DFT results

Q: What does r²SCAN give for Rh6VO4(PO4)5 in C2?
A: The bulk modulus is 120 GPa.